DFT results

According to GLLB-SC, a 2D form of SnPbSSe has a theoretical E_gap of 2.21 eV.
At the LDA level, Ni3Hg2Ga (No. 123) (uniaxial [110] strain of -0.75%) shows a DOS within ~0.2 eV of E_F of 0.566 states/eV per atom.
At the optB88-vdW level, Mo3CB2 (No. 38) shows a cell volume per atom of 11.1 Å3/atom.
According to PBEsol+D3(BJ), GaAl5P3As3 (No. 156) (under biaxial strain of +2% in the (0001) plane, other dimensions fixed) has a directional harmonic mean hole mass ⟨1/m_h*⟩⁻¹ of 0.271 m_e, an E(ε) − E(0) of 10.25 meV per atom and an average in-plane stress (tensile positive) of 3.762 GPa.
At the PET-OMAD-S (machine-learned potential) level, ZrTaCN (No. 156) (-0.5% isotropic strain within the (0001) plane) shows an E(ε) − E(0) of 1.060 meV per atom and an average in-plane stress (tensile positive) of -3.051 GPa.
According to PBE, ScTaC2 (No. 194) has a lattice parameter a of 3.226 Å, a cell length c of 10.45 Å, a D_calc of 8.812 g/cc, an average nearest-neighbor distance ⟨d_NN⟩ of 2.256 Å, a shortest Sc–neighbor distance in the first coordination shell of 2.315 Å and a largest Sc–ligand distance in the first coordination shell of 2.315 Å.
At the PBEsol level, GeTa4C4Sn (Imm2) shows a DOS within ~0.2 eV of E_F of 0.628 states/eV per atom.
At the PBEsol level, Li2HfVO4 (No. 123) shows a net spin moment of 0.23 μ_B/atom.
According to LDA, orthorhombic NiGe (Pnma) has a DOS within ~0.2 eV of E_F of 0.303 states/eV per atom.
According to r²SCAN+D3(BJ), ordered AlSe0.5S0.5 (No. 160) (in the unit cell of Ga2SeS) has an average nearest-neighbor distance ⟨d_NN⟩ of 2.376 Å and a mean distance d_avg of the 4 nearest atoms from the Al site of 2.423 Å.
According to r2SCAN, IrRhPt6 (P-6m2) (-2.4% biaxial strain in the (0001) plane) has a lattice parameter a of 5.333 Å, a cell length c of 4.767 Å, a D_calc of 20.73 g/cc, an average nearest-neighbor distance ⟨d_NN⟩ of 2.656 Å, a shortest Rh–neighbor distance in the first coordination shell of 2.666 Å and a largest Rh–ligand distance in the first coordination shell of 2.835 Å.
According to r2SCAN, CoNi7Ge4Si4 (No. 6) (+2% isotropic strain within the (010) plane) has a largest Si–ligand distance in the first coordination shell of 2.716 Å and an out-of-plane strain ε_⊥ for the (010) orientation of -3.238 %.
According to MACE-MPA-0 (machine-learned potential), ScCu2InO4 (No. 12) (-2.25% isotropic strain within the (001) plane) has a cell volume per atom of 13.5 Å3/atom.
According to PBE, AlB2 (No. 191) has a lowest optical phonon frequency at Γ (imaginary shown as negative) of 289.1 cm^-1.
According to PBEsol, Ba2ZnN2 (No. 139) (-2% isotropic strain within the (100) plane) has a lowest optical phonon frequency at Γ (imaginary shown as negative) of 58.43 cm^-1.
According to PBEsol, BaCdAsF (No. 129) (uniaxial [001] strain of +3%) has a conduction-band effective mass of 0.25 m_e.
According to MACE-MPA-0 (machine-learned potential), ordered Hf0.5Ti0.5Si0.5Ge0.5 (No. 6) (-1% isotropic strain within the (001) plane) has a cell volume per atom of 16.4 Å3/atom.
At the HSE06@PBE level, YAlO3 (No. 167) (+1.5% isotropic strain within the (0001) plane) shows a theoretical E_gap of 6.85 eV.
According to revTPSS, Tl2Ga2SbBi3 (Pm) has a DOS within ~0.2 eV of E_F of 0.480 states/eV per atom.
According to PBE, Ca3PSb (No. 25) (-2.25% isotropic strain within the (010) plane) has a lowest optical phonon frequency at Γ (imaginary shown as negative) of 56.87 cm^-1.
According to LDA, GaBNP (P3m1) (at 1.5 GPa) has a cell volume per atom of 12.4 Å3/atom.
According to GW (G0W0 from PBE), Ga4TeSeS2 (P3m1) has a theoretical E_gap of 1.24 eV.
At the MS2 level, HfZr3N4 (Cmmm) shows a DOS within ~0.2 eV of E_F of 0.331 states/eV per atom.
According to PBEsol, BiAlO3 (No. 160) (+1.2% isotropic strain within the (0001) plane) has an E(ε) − E(0) of 3.496 meV per atom and an average in-plane stress (tensile positive) of 4.355 GPa.
At the r2SCAN level, ZrSiO4 (No. 14) (remark: doubtful) shows a directional harmonic mean hole mass ⟨1/m_h*⟩⁻¹ of 2.252 m_e.
At the PBEsol level, LiC (No. 71) (-2.4% isotropic strain within the (001) plane) shows a low-frequency dielectric constant of 5.9.
According to PBE, Sr2RuNbO6 (No. 123) (uniaxial [001] strain of -2%) has a net spin moment of 0.03 μ_B/atom.
According to PBE, ordered K0.8Na0.2Cl (No. 166) has a lattice parameter a of 4.406 Å, a cell length c of 54.30 Å, a D_calc of 1.946 g/cc, an average nearest-neighbor distance ⟨d_NN⟩ of 3.105 Å, a shortest K–neighbor distance in the first coordination shell of 3.163 Å and a largest K–ligand distance in the first coordination shell of 3.164 Å.
At the LDA level, rutile SnO2 (P42/mnm) (+3.6% shear strain between [001] and [100]) shows a lowest optical phonon frequency at Γ (imaginary shown as negative) of 98.61 cm^-1.
According to LDA, Mo3SnTe8 (No. 25) (strained +6.75% in shear between [100] and [001]) has a DOS within ~0.4 eV of E_F of 0.392 states/eV per atom, an E(ε) − E(0) of 14.23 meV per atom and a shear stress component of 2.595 GPa.
At the PBEsol level, NbO2 (No. 12) shows a DOS within ~0.4 eV of E_F of 0.308 states/eV per atom.
According to r²SCAN+SOC, HfZrSi2 (Pmn21) has a DOS within ~0.4 eV of E_F of 0.257 states/eV per atom.